## free pair of neutral sulfur and chlorine atoms, lowest state found, V(r)/(Z_1Z_2e²/4πε_0r)
scalar-relativistic r2SCAN results
remark: not checked against measurements
V(r)/[Z₁Z₂e²/(4πε₀r)] at a separation of 1 Å: 0.0191
V(r)/[Z₁Z₂e²/(4πε₀r)] at a separation of 1.1 Å: 0.0128
V(r)/[Z₁Z₂e²/(4πε₀r)] at a separation of 1.2 Å: 0.00819
V(r)/[Z₁Z₂e²/(4πε₀r)] at a separation of 1.3 Å: 0.00488
V(r)/[Z₁Z₂e²/(4πε₀r)] at a separation of 1.4 Å: 0.00257
V(r)/[Z₁Z₂e²/(4πε₀r)] at a separation of 1.5 Å: 0.000976

## free pair of neutral lanthanum and platinum atoms, lowest state found, V(r)/(Z_1Z_2e²/4πε_0r)
scalar-relativistic r2SCAN results
remark: not checked against measurements
V(r)/[Z₁Z₂e²/(4πε₀r)] at a separation of 0.4 Å: 0.0573
V(r)/[Z₁Z₂e²/(4πε₀r)] at a separation of 0.45 Å: 0.0450
V(r)/[Z₁Z₂e²/(4πε₀r)] at a separation of 0.5 Å: 0.0361
V(r)/[Z₁Z₂e²/(4πε₀r)] at a separation of 0.6 Å: 0.0239
V(r)/[Z₁Z₂e²/(4πε₀r)] at a separation of 0.7 Å: 0.0159
V(r)/[Z₁Z₂e²/(4πε₀r)] at a separation of 0.8 Å: 0.0109

## free pair of neutral niobium and osmium atoms, lowest state found, V(r)/(Z_1Z_2e²/4πε_0r)
scalar-relativistic r2SCAN results
remark: not checked against measurements; lacks spin-orbit coupling, which matters here
V(r)/[Z₁Z₂e²/(4πε₀r)] at a separation of 1.1 Å: 0.00324
V(r)/[Z₁Z₂e²/(4πε₀r)] at a separation of 1.2 Å: 0.00208
V(r)/[Z₁Z₂e²/(4πε₀r)] at a separation of 1.3 Å: 0.00127
V(r)/[Z₁Z₂e²/(4πε₀r)] at a separation of 1.4 Å: 0.000723
V(r)/[Z₁Z₂e²/(4πε₀r)] at a separation of 1.5 Å: 0.000353
V(r)/[Z₁Z₂e²/(4πε₀r)] at a separation of 1.6 Å: 0.000108

## an isolated pair of neutral Cr and Pb atoms, lowest electronic state found, the interaction energy over the bare nuclei's repulsion
scalar-relativistic r2SCAN results
remark: not checked against measurements
V(r)/[Z₁Z₂e²/(4πε₀r)] at a separation of 0.3 Å: 0.115
V(r)/[Z₁Z₂e²/(4πε₀r)] at a separation of 0.35 Å: 0.0891
V(r)/[Z₁Z₂e²/(4πε₀r)] at a separation of 0.4 Å: 0.0695
V(r)/[Z₁Z₂e²/(4πε₀r)] at a separation of 0.45 Å: 0.0553
V(r)/[Z₁Z₂e²/(4πε₀r)] at a separation of 0.5 Å: 0.0447
V(r)/[Z₁Z₂e²/(4πε₀r)] at a separation of 0.6 Å: 0.0294

## free pair of neutral zinc and rhodium atoms, lowest state found, V(r)/(Z_1Z_2e²/4πε_0r)
scalar-relativistic r2SCAN results
remark: not checked against measurements
V(r)/[Z₁Z₂e²/(4πε₀r)] at a separation of 0.3 Å: 0.131
V(r)/[Z₁Z₂e²/(4πε₀r)] at a separation of 0.35 Å: 0.103
V(r)/[Z₁Z₂e²/(4πε₀r)] at a separation of 0.4 Å: 0.0814
V(r)/[Z₁Z₂e²/(4πε₀r)] at a separation of 0.45 Å: 0.0659
V(r)/[Z₁Z₂e²/(4πε₀r)] at a separation of 0.5 Å: 0.0534
V(r)/[Z₁Z₂e²/(4πε₀r)] at a separation of 0.6 Å: 0.0333

## an isolated pair of neutral V and Rb atoms, lowest electronic state found, the interaction energy over the bare nuclei's repulsion
scalar-relativistic r2SCAN results
remark: not checked against measurements; r2SCAN's free V atom has a configuration that isn't the lowest in CCSD(T)
V(r)/[Z₁Z₂e²/(4πε₀r)] at a separation of 1.5 Å: 0.00203
V(r)/[Z₁Z₂e²/(4πε₀r)] at a separation of 1.6 Å: 0.00145
V(r)/[Z₁Z₂e²/(4πε₀r)] at a separation of 1.8 Å: 0.000731
V(r)/[Z₁Z₂e²/(4πε₀r)] at a separation of 2 Å: 0.000371
V(r)/[Z₁Z₂e²/(4πε₀r)] at a separation of 2.2 Å: 0.000170
V(r)/[Z₁Z₂e²/(4πε₀r)] at a separation of 2.4 Å: 6.89e-05

## free pair of neutral molybdenum and mercury atoms, lowest state found, V(r)/(Z_1Z_2e²/4πε_0r)
scalar-relativistic r2SCAN results
remark: not checked against measurements
V(r)/[Z₁Z₂e²/(4πε₀r)] at a separation of 1.5 Å: 0.00110
V(r)/[Z₁Z₂e²/(4πε₀r)] at a separation of 1.6 Å: 0.000804
V(r)/[Z₁Z₂e²/(4πε₀r)] at a separation of 1.8 Å: 0.000422
V(r)/[Z₁Z₂e²/(4πε₀r)] at a separation of 2 Å: 0.000202
V(r)/[Z₁Z₂e²/(4πε₀r)] at a separation of 2.2 Å: 8.41e-05
V(r)/[Z₁Z₂e²/(4πε₀r)] at a separation of 2.4 Å: 2.36e-05

## an isolated pair of neutral Cl and Ag atoms, lowest electronic state found, the interaction energy over the bare nuclei's repulsion
scalar-relativistic r2SCAN results
remark: not checked against measurements
V(r)/[Z₁Z₂e²/(4πε₀r)] at a separation of 0.6 Å: 0.0438
V(r)/[Z₁Z₂e²/(4πε₀r)] at a separation of 0.7 Å: 0.0308
V(r)/[Z₁Z₂e²/(4πε₀r)] at a separation of 0.8 Å: 0.0208
V(r)/[Z₁Z₂e²/(4πε₀r)] at a separation of 0.9 Å: 0.0140
V(r)/[Z₁Z₂e²/(4πε₀r)] at a separation of 1 Å: 0.00957
V(r)/[Z₁Z₂e²/(4πε₀r)] at a separation of 1.1 Å: 0.00663

## free pair of neutral iodine and mercury atoms, lowest state found, V(r)/(Z_1Z_2e²/4πε_0r)
scalar-relativistic r2SCAN results
remark: not checked against measurements
V(r)/[Z₁Z₂e²/(4πε₀r)] at a separation of 2.6 Å: -3.08e-05

## free pair of neutral thallium atoms, lowest state found, V(r)/(Z_1Z_2e²/4πε_0r)
scalar-relativistic r2SCAN results
remark: not checked against measurements
V(r)/[Z₁Z₂e²/(4πε₀r)] at a separation of 1 Å: 0.00441
V(r)/[Z₁Z₂e²/(4πε₀r)] at a separation of 1.1 Å: 0.00313

## free pair of neutral vanadium and mercury atoms, lowest state found, V(r)/(Z_1Z_2e²/4πε_0r)
scalar-relativistic r2SCAN results
remark: not checked against measurements; r2SCAN's free V atom has a configuration that isn't the lowest in CCSD(T)
V(r)/[Z₁Z₂e²/(4πε₀r)] at a separation of 1 Å: 0.00644
V(r)/[Z₁Z₂e²/(4πε₀r)] at a separation of 1.1 Å: 0.00460
V(r)/[Z₁Z₂e²/(4πε₀r)] at a separation of 1.2 Å: 0.00331
V(r)/[Z₁Z₂e²/(4πε₀r)] at a separation of 1.3 Å: 0.00240
V(r)/[Z₁Z₂e²/(4πε₀r)] at a separation of 1.4 Å: 0.00174
V(r)/[Z₁Z₂e²/(4πε₀r)] at a separation of 1.5 Å: 0.00125

## free pair of neutral silver and tellurium atoms, lowest state found, V(r)/(Z_1Z_2e²/4πε_0r)
scalar-relativistic r2SCAN results
remark: not checked against measurements
V(r)/[Z₁Z₂e²/(4πε₀r)] at a separation of 1.4 Å: 0.00182
V(r)/[Z₁Z₂e²/(4πε₀r)] at a separation of 1.5 Å: 0.00123
V(r)/[Z₁Z₂e²/(4πε₀r)] at a separation of 1.6 Å: 0.000817
V(r)/[Z₁Z₂e²/(4πε₀r)] at a separation of 1.8 Å: 0.000308
V(r)/[Z₁Z₂e²/(4πε₀r)] at a separation of 2 Å: 4.91e-05
V(r)/[Z₁Z₂e²/(4πε₀r)] at a separation of 2.2 Å: -7.95e-05

## an isolated pair of neutral B and V atoms, lowest electronic state found, the interaction energy over the bare nuclei's repulsion
scalar-relativistic r2SCAN results
remark: not checked against measurements
V(r)/[Z₁Z₂e²/(4πε₀r)] at a separation of 0.1 Å: 0.511
V(r)/[Z₁Z₂e²/(4πε₀r)] at a separation of 0.125 Å: 0.449
V(r)/[Z₁Z₂e²/(4πε₀r)] at a separation of 0.15 Å: 0.397
V(r)/[Z₁Z₂e²/(4πε₀r)] at a separation of 0.2 Å: 0.313
V(r)/[Z₁Z₂e²/(4πε₀r)] at a separation of 0.25 Å: 0.245
V(r)/[Z₁Z₂e²/(4πε₀r)] at a separation of 0.3 Å: 0.193

## free pair of neutral arsenic and osmium atoms, lowest state found, V(r)/(Z_1Z_2e²/4πε_0r)
scalar-relativistic r2SCAN results
remark: not checked against measurements; lacks spin-orbit coupling, which matters here
V(r)/[Z₁Z₂e²/(4πε₀r)] at a separation of 1 Å: 0.00532
V(r)/[Z₁Z₂e²/(4πε₀r)] at a separation of 1.1 Å: 0.00366
V(r)/[Z₁Z₂e²/(4πε₀r)] at a separation of 1.2 Å: 0.00248
V(r)/[Z₁Z₂e²/(4πε₀r)] at a separation of 1.3 Å: 0.00166
V(r)/[Z₁Z₂e²/(4πε₀r)] at a separation of 1.4 Å: 0.00107
V(r)/[Z₁Z₂e²/(4πε₀r)] at a separation of 1.5 Å: 0.000628

## free pair of neutral arsenic and yttrium atoms, lowest state found, V(r)/(Z_1Z_2e²/4πε_0r)
scalar-relativistic r2SCAN results
remark: not checked against measurements
V(r)/[Z₁Z₂e²/(4πε₀r)] at a separation of 0.7 Å: 0.0236
V(r)/[Z₁Z₂e²/(4πε₀r)] at a separation of 0.8 Å: 0.0164
V(r)/[Z₁Z₂e²/(4πε₀r)] at a separation of 0.9 Å: 0.0118
V(r)/[Z₁Z₂e²/(4πε₀r)] at a separation of 1 Å: 0.00858
V(r)/[Z₁Z₂e²/(4πε₀r)] at a separation of 1.1 Å: 0.00626
V(r)/[Z₁Z₂e²/(4πε₀r)] at a separation of 1.2 Å: 0.00452

## an isolated pair of neutral Li and W atoms, lowest electronic state found, the interaction energy over the bare nuclei's repulsion
scalar-relativistic r2SCAN results
remark: not checked against measurements
V(r)/[Z₁Z₂e²/(4πε₀r)] at a separation of 0.125 Å: 0.364
V(r)/[Z₁Z₂e²/(4πε₀r)] at a separation of 0.15 Å: 0.311
V(r)/[Z₁Z₂e²/(4πε₀r)] at a separation of 0.2 Å: 0.229
V(r)/[Z₁Z₂e²/(4πε₀r)] at a separation of 0.25 Å: 0.174
V(r)/[Z₁Z₂e²/(4πε₀r)] at a separation of 0.3 Å: 0.136
V(r)/[Z₁Z₂e²/(4πε₀r)] at a separation of 0.35 Å: 0.108

## an isolated pair of neutral Co and Sb atoms, lowest electronic state found, the interaction energy over the bare nuclei's repulsion
scalar-relativistic r2SCAN results
remark: not checked against measurements; r2SCAN's free Co atom has a configuration that isn't the lowest in CCSD(T)
V(r)/[Z₁Z₂e²/(4πε₀r)] at a separation of 1 Å: 0.00801
V(r)/[Z₁Z₂e²/(4πε₀r)] at a separation of 1.1 Å: 0.00551
V(r)/[Z₁Z₂e²/(4πε₀r)] at a separation of 1.2 Å: 0.00378
V(r)/[Z₁Z₂e²/(4πε₀r)] at a separation of 1.3 Å: 0.00262
V(r)/[Z₁Z₂e²/(4πε₀r)] at a separation of 1.4 Å: 0.00179
V(r)/[Z₁Z₂e²/(4πε₀r)] at a separation of 1.5 Å: 0.00117

## free pair of neutral sodium and gallium atoms, lowest state found, V(r)/(Z_1Z_2e²/4πε_0r)
scalar-relativistic r2SCAN results
remark: not checked against measurements
V(r)/[Z₁Z₂e²/(4πε₀r)] at a separation of 0.45 Å: 0.0849
V(r)/[Z₁Z₂e²/(4πε₀r)] at a separation of 0.5 Å: 0.0695
V(r)/[Z₁Z₂e²/(4πε₀r)] at a separation of 0.6 Å: 0.0483
V(r)/[Z₁Z₂e²/(4πε₀r)] at a separation of 0.7 Å: 0.0346
V(r)/[Z₁Z₂e²/(4πε₀r)] at a separation of 0.8 Å: 0.0239
V(r)/[Z₁Z₂e²/(4πε₀r)] at a separation of 0.9 Å: 0.0162

## free pair of neutral fluorine and tantalum atoms, lowest state found, V(r)/(Z_1Z_2e²/4πε_0r)
scalar-relativistic r2SCAN results
remark: not checked against measurements
V(r)/[Z₁Z₂e²/(4πε₀r)] at a separation of 0.2 Å: 0.217
V(r)/[Z₁Z₂e²/(4πε₀r)] at a separation of 0.25 Å: 0.166
V(r)/[Z₁Z₂e²/(4πε₀r)] at a separation of 0.3 Å: 0.129
V(r)/[Z₁Z₂e²/(4πε₀r)] at a separation of 0.35 Å: 0.0998
V(r)/[Z₁Z₂e²/(4πε₀r)] at a separation of 0.4 Å: 0.0783
V(r)/[Z₁Z₂e²/(4πε₀r)] at a separation of 0.45 Å: 0.0624

## an isolated pair of neutral Mo and Sn atoms, lowest electronic state found, the interaction energy over the bare nuclei's repulsion
scalar-relativistic r2SCAN results
remark: not checked against measurements
V(r)/[Z₁Z₂e²/(4πε₀r)] at a separation of 2.4 Å: -9.4e-05

## free pair of neutral arsenic and lutetium atoms, lowest state found, V(r)/(Z_1Z_2e²/4πε_0r)
scalar-relativistic r2SCAN results
remark: not checked against measurements
V(r)/[Z₁Z₂e²/(4πε₀r)] at a separation of 1.4 Å: 0.00125
V(r)/[Z₁Z₂e²/(4πε₀r)] at a separation of 1.5 Å: 0.000854
V(r)/[Z₁Z₂e²/(4πε₀r)] at a separation of 1.6 Å: 0.000560
V(r)/[Z₁Z₂e²/(4πε₀r)] at a separation of 1.8 Å: 0.000169
V(r)/[Z₁Z₂e²/(4πε₀r)] at a separation of 2 Å: -5.3e-05
V(r)/[Z₁Z₂e²/(4πε₀r)] at a separation of 2.2 Å: -0.000161

## an isolated pair of neutral Cd and Te atoms, lowest electronic state found, the interaction energy over the bare nuclei's repulsion
scalar-relativistic r2SCAN results
remark: not checked against measurements
V(r)/[Z₁Z₂e²/(4πε₀r)] at a separation of 0.35 Å: 0.0902
V(r)/[Z₁Z₂e²/(4πε₀r)] at a separation of 0.4 Å: 0.0717
V(r)/[Z₁Z₂e²/(4πε₀r)] at a separation of 0.45 Å: 0.0586
V(r)/[Z₁Z₂e²/(4πε₀r)] at a separation of 0.5 Å: 0.0484
V(r)/[Z₁Z₂e²/(4πε₀r)] at a separation of 0.6 Å: 0.0330
V(r)/[Z₁Z₂e²/(4πε₀r)] at a separation of 0.7 Å: 0.0224

## free pair of neutral ruthenium and gold atoms, lowest state found, V(r)/(Z_1Z_2e²/4πε_0r)
scalar-relativistic r2SCAN results
remark: not checked against measurements
V(r)/[Z₁Z₂e²/(4πε₀r)] at a separation of 1.5 Å: 0.000779
V(r)/[Z₁Z₂e²/(4πε₀r)] at a separation of 1.6 Å: 0.000511
V(r)/[Z₁Z₂e²/(4πε₀r)] at a separation of 1.8 Å: 0.000187
V(r)/[Z₁Z₂e²/(4πε₀r)] at a separation of 2 Å: 8.02e-06
V(r)/[Z₁Z₂e²/(4πε₀r)] at a separation of 2.2 Å: -7.76e-05
V(r)/[Z₁Z₂e²/(4πε₀r)] at a separation of 2.4 Å: -0.000113

## an isolated pair of neutral Xe and La atoms, lowest electronic state found, the interaction energy over the bare nuclei's repulsion
scalar-relativistic r2SCAN results
remark: not checked against measurements; r2SCAN's free La atom has a configuration that isn't the lowest in CCSD(T)
V(r)/[Z₁Z₂e²/(4πε₀r)] at a separation of 1.2 Å: 0.00462
V(r)/[Z₁Z₂e²/(4πε₀r)] at a separation of 1.3 Å: 0.00362
V(r)/[Z₁Z₂e²/(4πε₀r)] at a separation of 1.4 Å: 0.00284
V(r)/[Z₁Z₂e²/(4πε₀r)] at a separation of 1.5 Å: 0.00221
V(r)/[Z₁Z₂e²/(4πε₀r)] at a separation of 1.6 Å: 0.00171
V(r)/[Z₁Z₂e²/(4πε₀r)] at a separation of 1.8 Å: 0.000998